Computed values

Hf<sub>2</sub>ZrGa<sub>3</sub> intermetallic (space group Cmmm, orthorhombic)
functional: rMS-RPBEl
volume: 18.3 Å³/atom

CuNiBi<sub>2</sub>In<sub>8</sub> intermetallic (space group I4/mmm, tetragonal)
functional: WC
volume: 25.5 Å³/atom